{"compound": "Ag3CoLa4", "space_group": "P4/mmm", "method": "r²SCAN", "number of 4d electrons per silver atom in filled states": 9.7, "DOS-weighted average of E − E_F over occupied Ag 4d states [eV]": -5.10}
{"compound": "M-TaDyO4", "method": "r²SCAN", "number of 5d electrons per dysprosium atom in filled states": 1.1, "occupied Dy 5d band center relative to the valence band maximum [eV]": -2.91, "number of 5d electrons per tantalum atom in filled states": 2.4, "occupied Ta 5d band center relative to the valence band maximum [eV]": -3.46, "number of 2p electrons per oxygen atom in filled states": 4.9, "occupied O 2p band center relative to the valence band maximum [eV]": -2.16}
{"compound": "Ba3GeI2", "space_group": "Fddd", "method": "r²SCAN+rVV10", "number of 5p electrons per iodine atom in filled states": 5.7, "occupied I 5p band center relative to the valence band maximum [eV]": -4.66}
{"compound": "Mg2Tl", "space_group": "P-62m", "method": "r²SCAN", "number of 6s electrons per thallium atom in filled states": 1.7, "DOS-weighted average of E − E_F over occupied Tl 6s states [eV]": -7.06, "number of 6p electrons per thallium atom in filled states": 3.6, "DOS-weighted average of E − E_F over occupied Tl 6p states [eV]": -2.43}
{"compound": "γ-AlLiO2", "method": "r²SCAN", "number of 3p electrons per aluminum atom in filled states": 0.7, "occupied Al 3p band center relative to the valence band maximum [eV]": -2.91, "number of 2p electrons per oxygen atom in filled states": 5.3, "occupied O 2p band center relative to the valence band maximum [eV]": -1.84}
{"compound": "Tl6I5Cl", "space_group": "C2/m", "method": "r²SCAN+rVV10", "number of 6s electrons per thallium atom in filled states": 2.0, "occupied Tl 6s band center relative to the valence band maximum [eV]": -4.18, "number of 6p electrons per thallium atom in filled states": 0.9, "number of 5p electrons per iodine atom in filled states": 5.2, "occupied I 5p band center relative to the valence band maximum [eV]": -1.68, "number of 3p electrons per chlorine atom in filled states": 5.4}
{"compound": "PdRhYLa", "space_group": "Amm2", "method": "r²SCAN", "number of 5d electrons per lanthanum atom in filled states": 2.2, "DOS-weighted average of E − E_F over occupied La 5d states [eV]": -2.36, "number of 4f electrons per lanthanum atom in filled states": 0.2, "DOS-weighted average of E − E_F over occupied La 4f states [eV]": -2.09, "number of 4d electrons per yttrium atom in filled states": 1.8, "DOS-weighted average of E − E_F over occupied Y 4d states [eV]": -2.24}
{"compound": "Sc2IrPt", "space_group": "P4/mmm", "method": "r²SCAN", "number of 3d electrons per scandium atom in filled states": 1.8, "DOS-weighted average of E − E_F over occupied Sc 3d states [eV]": -3.20, "number of 5d electrons per iridium atom in filled states": 8.1, "DOS-weighted average of E − E_F over occupied Ir 5d states [eV]": -3.22, "number of 5d electrons per platinum atom in filled states": 9.0, "DOS-weighted average of E − E_F over occupied Pt 5d states [eV]": -3.89}
{"compound": "Sc3GeN", "space_group": "P4/mbm", "method": "r²SCAN", "number of 3d electrons per scandium atom in filled states": 1.8, "DOS-weighted average of E − E_F over occupied Sc 3d states [eV]": -2.52, "number of 4s electrons per germanium atom in filled states": 1.4, "DOS-weighted average of E − E_F over occupied Ge 4s states [eV]": -9.16, "number of 4p electrons per germanium atom in filled states": 3.4, "DOS-weighted average of E − E_F over occupied Ge 4p states [eV]": -2.90}
{"compound": "La4SiTeSe2", "space_group": "P2/m", "method": "r²SCAN+rVV10", "number of 5d electrons per lanthanum atom in filled states": 2.1, "DOS-weighted average of E − E_F over occupied La 5d states [eV]": -2.83, "number of 4f electrons per lanthanum atom in filled states": 0.2, "DOS-weighted average of E − E_F over occupied La 4f states [eV]": -2.10, "number of 3p electrons per silicon atom in filled states": 3.0, "DOS-weighted average of E − E_F over occupied Si 3p states [eV]": -1.43}
{"compound": "Rh2Sr2Br", "space_group": "P63/mmc", "method": "r²SCAN+rVV10", "number of 4d electrons per rhodium atom in filled states": 8.5, "DOS-weighted average of E − E_F over occupied Rh 4d states [eV]": -2.48, "number of 4p electrons per bromine atom in filled states": 5.7, "DOS-weighted average of E − E_F over occupied Br 4p states [eV]": -5.51}
{"compound": "MnMgBi2O6", "space_group": "P21/c", "method": "r²SCAN+U", "number of 2p electrons per oxygen atom in filled states": 5.1, "occupied O 2p band center relative to the valence band maximum [eV]": -3.14}